Computed values

| compound | case | functional | remark | smallest bond length d(Xe–F) [angstrom] | largest bond length d(Xe–F) [angstrom] | height relative to the topmost heavy atom of the surface before adsorption [angstrom] |
|---|---|---|---|---|---|---|
| hydroxylated monoclinic HfO₂(1̄11) surface (2.3 terminal OH/nm², 2.3 bridging OH/nm²) | Xe atom (bonded to 2 F) of intact adsorbed XeF2, θ = 0.76 nm⁻² | r2SCAN+rVV10 | at best metastable, as a reacted form is lower | 1.97 | 2.08 | 1.6 |